Computed values

Crystal, Space group, Case, Functional, Remark, Result
EuSe2, "Immm, No. 71", -, DFT (PBEsol), -, calculated band gap 0.0 eV
Co2BO3F, "R-3c, No. 167", -, DFT (PBEsol), not the ground state, Voigt–Reuss–Hill shear modulus 12.58 GPa; E_VRH 35.92 GPa; elastic constant C11 171.8 GPa; elastic constant C12 115.6 GPa; elastic constant C13 65.23 GPa; elastic constant C33 66.16 GPa
β-BaB2O4, -, uniaxial [0001] strain of -2%, M11, -, calculated smallest valence-to-conduction band gap at the same k-point 11.88 eV
LaIn2BiSe4, "P2/m, No. 10", -, MACE-MPA-0 (machine-learned potential), -, Voigt–Reuss–Hill shear modulus 15.86 GPa; E_VRH 40.97 GPa; ν_VRH 0.292; isotropic aggregate V_P 3.025 km s⁻¹; S-wave velocity of the polycrystalline material 1.641 km s⁻¹; elastic Debye temperature θ_D 172.6 K
C10H6Cl2N2S2, "P-1, No. 2", at a pressure of 2 GPa, rVV10, -, m_e* 0.76 m0
PbMoF6, R-3, -, GAM, -, magnetic moment per atom 0.2 μ_B/atom
Ag2MgSiS4, "Pmn21, No. 31", -, TASK, -, calculated smallest valence-to-conduction band gap at the same k-point 3.289 eV
Cd2Bi2O7, C2/m, -, SevenNet-0 (machine-learned potential), -, heat of formation -0.8 eV/atom